Computed values

At the r2SCAN meta-GGA level, the (112) surface of Fe2Pt (space group I41/amd) shows an electron work function of 4.37 eV.

According to r2SCAN meta-GGA, the (10-12) surface of LaPdGe (space group P63/mmc) has a specific surface energy of 1.04 J/m2.

At the r2SCAN+rVV10 level, CCd16Te16 (space group C2, monoclinic) (non-spin-polarized) shows a volumetric mass density of 5.75 g/cm3 and a crystal binding energy relative to isolated atoms of 2.43 eV per atom.

At the HSE06 hybrid DFT level, I5Nd3S2 (space group Pnma, orthorhombic) (remark: 4f levels left out) shows a theoretical band gap Eg of 2.70 eV.

At the r2SCAN meta-GGA level, Au7Sb (space group Fm-3m) shows a formation energy from the elements of 0.08 eV per atom.

According to r2SCAN meta-GGA, the vanadium gallium nitride V3Ga2N (space group P4_132, cubic) has a magnetic moment of 0.00 μB/atom.

At the r2SCAN meta-GGA level, the (100) face of calcium platinum gallium germanide Ca2Pt4GaGe3 (space group P-4m2, tetragonal) shows a specific surface energy of 0.98 J/m2.

According to DFT (PBEsol), the hafnium titanium carbide HfTi5C5 (space group C2/m, monoclinic) has a volumetric mass density of 6.38 g/cm3, an E_hull (compound itself excluded from the hull) of 73 meV per atom and a DOS at EF of 0.34 per eV per atom.